Computed values

amorphous InGaZnO4 of low density (5.24 g/cm³), O atom (bonded to 1 In, 1 Ga and 1 Zn; 2.83 Å from the defect) at interstitial H (charge -1; as a hydroxyl; nearest metals Zn at 2.6 Å, In at 2.7 Å, In at 2.7 Å, Ga at 3.0 Å and Ga at 3.3 Å) by r2SCAN meta-GGA (remark: not checked against measurements; a learned potential made the glass; metals trap two of the electrons, and in HSE06 such forms are almost never as stable as charge +1; includes a lasting rearrangement of the glass; without the cell's charged background, about 0.2 eV higher per unit of positive charge; with the core hole its sign may differ) → initial-state O 1s binding-energy shift (relative to its element's mean in the defect-free film) 0.47 eV, initial-state O 1s binding-energy shift (relative to the same atom without the defect) 0.17 eV